Simulation summary

* AuGe2 (Fm-3m), (311) surface, 9.3 Å film: DFT (LDA) density of states within about 0.2 eV of the Fermi level 0.346 states/eV per atom
* K4BePAs (R3m, #160), neutral arsenic vacancy defect, 28-atom host supercell: DFT (PBE) (remark: doubtful: the moment doesn't fit the electron count, so bands are partly filled on this k-mesh) net spin moment of the cell 0.751 μB, largest spin moment on one atom 0.019 μB
* SbGaSe2Te (C2/m, #12), nanosheet, 1-layer slab: PBE+D3(BJ) work function 5.26 eV
* ScVBr6 (P-31m, #162), magnesium replacing scandium, substitution level 1/6: DFT (LDA) net spin moment of the cell 11 μB, largest spin moment on one atom 1.729 μB
* WMo (Cmmm, #65): DFT (PBEsol) lattice constant a 3.143 Å, lattice constant b 4.455 Å, lattice constant c 4.430 Å, density 14.98 g/cm³, mean distance to the nearest neighbour 2.716 Å, shortest distance between two atoms 2.716 Å
* Pt2Si (I4/mmm, #139), (101) surface plane, d_slab = 9.9 Å: DFT (LDA) density of states within about 0.2 eV of the Fermi level 0.314 states/eV per atom
* CuGaSSe (Cc, #9), (010) surface plane, d_slab = 11.7 Å: PET-OMAD-S (machine-learned potential) surface energy 0.41 J/m2
* AlB2-type TiB2 (P6/mmm), (11-20) surface, 7.5 Å film: PET-OMAD-S (machine-learned potential) surface energy 4.04 J/m2
* Mo3S4Te2 (Cm), sheet, 1 layer: MACE-MPA-0+D3(BJ) (machine-learned potential) cleavage energy 0.52 J/m2
* NbVO5 (P1, #1), neutral oxygen vacancy defect (next to 2 Nb and 1 V), 28-atom supercell, referenced to the pure elements: DFT (PBE) defect formation energy 2.89 eV
* MnP-type CrP, (001) surface plane, d_slab = 5.9 Å: DFT (PBEsol) (remark: doubtful) surface energy 2.66 J/m2
* SrMgSnZrO6 (I-4, #82): DFT (PBEsol) calculated band gap 3.32 eV